First-principles data

elementary step CH3CH2OH* → CH3CH2O* + H* on EtCp-covered Ru(0001) (1.9 EtCp nm⁻²), 1.59 nm² cell
functional: rev-vdW-DF2
remark: not checked against measurements
reaction energy (each species adsorbed separately): -0.76 eV

surface reaction BH2Cl_ads → BH2_ads + Cl_ads on single-crystal Mo(110)
functional: r2SCAN+rVV10//rev-vdW-DF2
remark: not checked against measurements
reaction energy (each species adsorbed separately): -1.05 eV

clean W(110) surface, reaction Mo(CO)6 → Mo(CO)5* + CO* at a full inhibitor layer of benzotriazole (bound by benzotriazole → C6H5N3*; 2.0 per nm²), 1.48 nm² cell
functional: r2SCAN+rVV10
remark: not checked against measurements
reaction energy (from the separated reactants to the adsorbed products): -1.92 eV

α-cristobalite SiO2(101) with 4.9 single silanols per nm², reaction O-Hf(C5H5)(NMe2)2* + OH → O-Hf(C5H5)(NMe2)(NMeCH2)* + H2O (hydrogen abstraction by a radical; following O-H* + HfCp(NMe2)3 → O-Hf(C5H5)(NMe2)2* + HNMe2; the grafted Hf is bonded to one O of the surface), 1.63 nm² cell
functional: ωB97M-V//r2SCAN+rVV10
remark: not checked against measurements
reaction energy (from the separated reactants to the separated products): -1.17 eV
reaction energy (from the separated reactants to the separated products, at the best site found): -1.20 eV

reaction MoH(Cp)* → Mo(Cp)* + H* on Mo/N-terminated β-Mo2N(001)
functional: RPBE//rev-vdW-DF2
remark: this method puts whole depositions too far uphill
reaction energy (each species adsorbed separately): 0.09 eV